Computed values

crystal; space group; case; functional; remark; E_surf [J m-2]
delta′-LiAl3; Pm-3m; (311) surface, 12.1 Å film; PBE+D3; doubtful: it includes the strain energy of another functional's geometry; 1.2